Calculated properties

Q: What does r2SCAN's bands fitted to HSE06's (with spin-orbit coupling) give for Cu3TaTe2Se2 (No. 216) (temperature: 900, bands: hse06, carriers: electrons, doping: 19)?
A: The HSE06+SOC band gap of the bands used is 1.99 eV.

Task: estimate the r2SCAN's bands fitted to HSE06's (with spin-orbit coupling) result for MgSb (Pbca) (temperature: 300, bands: hse06, carriers: electrons, doping: 19).
Answer: HSE06+SOC band gap of the bands used 1.25 eV

Task: estimate the r2SCAN's bands fitted to HSE06's (with spin-orbit coupling) result for BaGe2As2 (No. 105) (temperature: 300, bands: hse06, carriers: holes, doping: 19).
Answer: HSE06+SOC band gap of the bands used 0.70 eV

Q: What does r2SCAN's bands fitted to HSE06's (with spin-orbit coupling) give for Zn3TeSe2 (No. 9)?
A: The HSE06+SOC band gap of the bands used is 2.09 eV.